| crystal | space group | theory | result |
|---|---|---|---|
| hafnium tantalum gallium silicide (Hf₄Ta₄GaSi₃) | P2, #3 | DFT-r2SCAN | bulk modulus B0 178 GPa |
| scandium palladium silicide (Sc₆PdSi₂) | P6̄2m, #189 | r²SCAN+SOC | mean density of states in a window of roughly ±0.2 eV centred on EF 1.427 states/eV per atom |
| Cu₂AsSe₂S | Cmc2₁, #36 | DFT (LDA) | mean density of states in a window of roughly ±0.4 eV centred on EF 0.529 states/eV per atom |
| SrPd2SnP | Fmm2 | SOGGA | mean density of states in a window of roughly ±0.4 eV centred on EF 0.468 states/eV per atom |